DFT results

Y2ZnS [Cmcm] by r2SCAN => width of the hyperbolic region 0.00 eV
CeZn5 [P6/mmm] by r2SCAN => width of the hyperbolic region 0.00 eV
orthorhombic VIr5 [Cmmm] by r2SCAN => width of the hyperbolic region 0.00 eV
hexagonal LiAuSn [P63/mmc] by r2SCAN => width of the hyperbolic region 0.00 eV
monoclinic Pd5Se2 [C2/c] by r2SCAN => width of the hyperbolic region 0.00 eV
tetragonal Zr2Nb2Au [I4/mmm] by r2SCAN => width of the hyperbolic region 0.00 eV
orthorhombic HfMoAl [Amm2] by r2SCAN => width of the hyperbolic region 0.00 eV
AgSbTe2 [P4/mmm] by r²SCAN+rVV10 => width of the hyperbolic region 0.00 eV
monoclinic Co3AlSi5 [C2/c] by r2SCAN => width of the hyperbolic region 0.00 eV
hexagonal Ag5Zn [P-62m] by r2SCAN => width of the hyperbolic region 0.00 eV
orthorhombic Sr4Au3Zn [Pmm2] by r2SCAN => width of the hyperbolic region 0.00 eV
tetragonal CuAgAl [I4mm] by r2SCAN => width of the hyperbolic region 0.00 eV
Fe5Al2 [R-3m] by r2SCAN => width of the hyperbolic region 0.00 eV
monoclinic Mg6ZnIn5 [P2/m] by r2SCAN => width of the hyperbolic region 0.00 eV
tetragonal Ce2IrIn8 [P4/mmm] by r2SCAN => width of the hyperbolic region 0.00 eV